ScHf2Zn in I4/mmm / r²SCAN / total spin moment M_spin with spin–orbit coupling (SOC) 0.20 μB per formula unit
Tl3La2UTe6 in C2/m / r²SCAN+rVV10 / average volume per atom 36.9 A^3/atom
C16H14FeN6S4 in P-1 / r²SCAN+rVV10 / second-order elastic constant C45 -2.7 GPa / second-order elastic constant C46 6.9 GPa / second-order elastic constant C56 2.1 GPa
Rb2LiPBr6 in Fm-3m / r²SCAN+rVV10 shifted to the HSE06 gap / long-wavelength refractive index 2.17 / high-frequency dielectric constant 4.69 / refractive index at 589 nm 2.34 / V_d 7.2 / direct absorption onset at α = 1 μm⁻¹ 3.11 eV / calculated excess of the optical onset over the energy gap 0.53 eV
Ti2PdGe2 in C2/m / r²SCAN / second-order elastic constant C44 65.5 GPa / second-order elastic constant C55 71.8 GPa / second-order elastic constant C66 61.7 GPa / second-order elastic constant C15 11.2 GPa / second-order elastic constant C25 11.9 GPa / second-order elastic constant C35 3.3 GPa
CrFe3Ir4 in I4/mmm / r²SCAN / calculated band gap with SOC 0.00 eV
ordered ZrCu2Ga0.5Al0.5 in P-3m1 / r²SCAN / bare plasma frequency ω_pl 3.72 eV / root-mean-square Fermi velocity 4.61 ×10⁵ m/s / interconnect figure of merit ρλ 17.3 ×10⁻¹⁶ Ω m² / lowest free-carrier plasma energy 3.60 eV / ħω_p (max) 3.77 eV / ρλ product along the best axis 15.5 ×10⁻¹⁶ Ω m²
V4RuRh4 in I4/mmm / r²SCAN / mean V Bader volume 10.8 Å³ / mean Ru Bader volume 14.8 Å³ / mean Rh Bader volume 16.1 Å³
CdZnIn4O8 in R3m / r²SCAN / average volume per atom 13.3 A^3/atom
Ba3P3O10Br in P2_12_12_1 / r²SCAN shifted to the HSE06 gap / long-wavelength refractive index 1.68 / high-frequency dielectric constant 2.83 / refractive index at 589 nm 1.70 / long-wavelength refractive-index anisotropy 0.021 / birefringence at 589 nm 0.022 / V_d 60
MgZr9In2 in P4/mmm / r²SCAN / CIELAB lightness L* 79 / CIELAB a* 1 / yellowness (b*) 3 / chroma C* 3
MgInCrO4 in P4_122 / r²SCAN+U / second-order elastic constant C11 283 GPa / second-order elastic constant C12 95.2 GPa / second-order elastic constant C13 153 GPa / second-order elastic constant C33 222 GPa / second-order elastic constant C44 95.8 GPa / second-order elastic constant C66 38.2 GPa